Computed values

crystal; case; method; remark; result
the reaction Si2H6* → SiH3SiH2* + H* on Si-terminated CoSi2(111) precovered with 6.3 CH2CHCH2 per nm²; 1.12 nm² cell; optB88-vdW//rev-vdW-DF2; "the same calculation in rev-vdW-DF2 missed its lab check on clean surfaces' barriers; the surface itself rearranges; the search may have missed a lower arrangement of the layer; the barrier may be too low, as DFT didn't follow the whole path; a lower path may have been missed"; "Ea from the adsorbed reactant 2.07 eV; transition-state energy referenced to the vapour-phase reactant 1.56 eV"
surface reaction C2H5* → CH3CH* + H* on the Si-terminated IrSi(011) surface (axes b < a < c); -; optB88-vdW//rev-vdW-DF2; the same calculation in rev-vdW-DF2 missed its lab check; Ea from the adsorbed reactant 1.10 eV
*CH2NH → *CH2N + *H on t-MoSi2(112) (tetragonal phase, Si-terminated); -; r2SCAN+rVV10//rev-vdW-DF2; the same calculation in rev-vdW-DF2 missed its lab check; "Ea from the adsorbed reactant 1.35 eV; transition-state energy referenced to the vapour-phase reactant -0.62 eV"
scission of surface-bound CCHCHC into surface-bound CHCHC and a carbon adatom on Ru(0001); -; r2SCAN+rVV10//rev-vdW-DF2; the same calculation in rev-vdW-DF2 missed its lab check; Ea from the adsorbed reactant 1.30 eV
reaction Ta(N(CH3)2)4(NH)* → Ta(HN(CH3)2)(N(CH3)2)3N* on N-terminated ε-TaN(10-11); -; RPBE//rev-vdW-DF2; -; Ea from the adsorbed reactant 0.52 eV
dissociation of adsorbed HCOOH into adsorbed HCOO and H on CO-precovered Rh(111) (6.0 CO per nm²); 1.01 nm² cell; optB88-vdW//rev-vdW-DF2; the same calculation in rev-vdW-DF2 missed its lab check on clean surfaces' barriers; "Ea from the adsorbed reactant 0.61 eV; Ea,rev (from separately adsorbed products) 0.98 eV"
the reaction Mo(CO)2(NO)* → Mo(CO)(NO)* + CO* on Mo(110); -; optB88-vdW//rev-vdW-DF2; "the same calculation in rev-vdW-DF2 missed its lab check; the barrier may be far too high, as the path may not begin at the reactant's lowest pose"; Ea from the adsorbed reactant 0.46 eV
the reaction Ir(acac)(CO)2* → Ir(CO)2* + acac* on Ir(111) precovered with 7.4 Si per nm²; 1.61 nm² cell, acac: acetylacetonate; r2SCAN+rVV10//rev-vdW-DF2; the same calculation in rev-vdW-DF2 missed its lab check on clean surfaces' barriers; "Ea from the adsorbed reactant 0.84 eV; transition-state energy referenced to the vapour-phase reactant -1.95 eV; difference in gas-referenced transition-state energy between the covered and clean surfaces (covered − clean) 0.45 eV"
reaction AlH(N(CH3)2)2* → AlH(N(CH3)2)* + N(CH3)2* on Al-terminated RuAl(100); -; rev-vdW-DF2; this method missed its lab check; "Ea from the adsorbed reactant 1.32 eV; transition-state energy referenced to the vapour-phase reactant -2.00 eV"
cyclo[CCCH2CCHCHCHCH]* → cyclo[CCCH2CCCHCHCH]* + H* on Al/Ir-terminated IrAl(110); -; r2SCAN+rVV10//rev-vdW-DF2; the same calculation in rev-vdW-DF2 missed its lab check; Ea from the adsorbed reactant 0.88 eV
the reaction Al(C2H5)(CH3)* → Al(CH3)* + C2H5* on Al-terminated Al3Ta(110); -; optB88-vdW//rev-vdW-DF2; "the same calculation in rev-vdW-DF2 missed its lab check; the top lies below the separated reactants or products"; Ea from the adsorbed reactant 0.10 eV
Al(CH3CH(CH2)CH3)Br* → Al(CH3CH(CH2)CH3)* + Br* on Al-terminated Al3Ti(110); -; r2SCAN+rVV10//rev-vdW-DF2; "the same calculation in rev-vdW-DF2 missed its lab check; the top lies below the separated reactants or products"; Ea from the adsorbed reactant 0.17 eV
dissociation of adsorbed WF2 into adsorbed WF and F on W(110); -; RPBE//rev-vdW-DF2; -; Ea from the adsorbed reactant 0.51 eV
C2H4* → 2 CH2* on N/Ti-terminated TiN(100); -; rev-vdW-DF2; this method missed its lab check; "Ea from the adsorbed reactant 2.72 eV; transition-state energy referenced to the vapour-phase reactant 2.29 eV"
the reaction SiH2OCH(CH2N(CH3)2)(CH3)* → SiHOCH(CH2N(CH3)2)(CH3)* + H* on Si-terminated NiSi2(111); -; rev-vdW-DF2; this method missed its lab check; Ea from the adsorbed reactant 0.98 eV
surface reaction SiHF* → SiH* + F* on the Si-terminated PtSi(011) surface (axes b < a < c); -; RPBE//rev-vdW-DF2; -; Ea from the adsorbed reactant 0.78 eV
surface reaction Al(CH3)3_ads → Al(CH3)2_ads + CH3_ads at the Al-terminated (001) surface of θ-CuAl2; -; r2SCAN+rVV10//rev-vdW-DF2; the same calculation in rev-vdW-DF2 missed its lab check; "Ea from the adsorbed reactant 0.10 eV; transition-state energy referenced to the vapour-phase reactant -1.03 eV"
the reaction SiIN(C(CH3)(NCH3))(CH3)* → Me-amd* + SiI* on Ni/Si-terminated NiSi(111); Me-amd: N,N'-dimethylacetamidinate; optB88-vdW//rev-vdW-DF2; "the same calculation in rev-vdW-DF2 missed its lab check; the surface itself rearranges; a lower path, on which other bonds change too, may exist"; Ea from the adsorbed reactant 0.48 eV
reaction Al(C2H5)2(Cp)* → Al(C2H5)(Cp)* + C2H5* on Al/Co-terminated CoAl(110); -; optB88-vdW//rev-vdW-DF2; "the same calculation in rev-vdW-DF2 missed its lab check; the program warned about an electronic state; the top lies below the separated reactants or products"; "Ea from the adsorbed reactant -0.01 eV; transition-state energy referenced to the vapour-phase reactant -2.82 eV"
F atom transfer from adsorbed NbF2 to the Si-terminated NbSi2(10-12) surface, leaving NbF*; -; RPBE//rev-vdW-DF2; "the surface itself rearranges; the saddle has no imaginary mode on a rigid slab"; Ea from the adsorbed reactant 0.39 eV
CH2CO* → CH2* + CO* over Ni-terminated δ-Ni2Si (100) (b < a < c); -; rev-vdW-DF2; this method missed its lab check; "Ea from the adsorbed reactant 0.16 eV; transition-state energy referenced to the vapour-phase reactant -1.24 eV"
C2H5(ads) → C2H4(ads) + H(ads) on Al3Sc(111) with mixed Al/Sc termination; -; r2SCAN+rVV10//rev-vdW-DF2; the same calculation in rev-vdW-DF2 missed its lab check; Ea from the adsorbed reactant 0.92 eV
elementary step CO* → C* + O* on NiAl(110) (Al/Ni-terminated); -; r2SCAN+rVV10//rev-vdW-DF2; the same calculation in rev-vdW-DF2 missed its lab check; "Ea from the adsorbed reactant 1.58 eV; transition-state energy referenced to the vapour-phase reactant 0.11 eV"
the reaction CH* → C* + H* on Co/Si-terminated CoSi(100); -; r2SCAN+rVV10//rev-vdW-DF2; "the same calculation in rev-vdW-DF2 missed its lab check; the slab's lower magnetic state isn't used"; Ea from the adsorbed reactant 2.02 eV